Calculated properties

cobalt disilicide (CoSi2), film with its surfaces parallel to the (110) planes, ~10 Å thick, outermost Co replaced by Ni by PBE -> net magnetization 0.04 μB per atom
chromium (Cr), film with its surfaces parallel to the (001) planes, ~10 Å thick, outermost Cr replaced by Ni by WC (remark: doubtful) -> net magnetization 0.13 μB per atom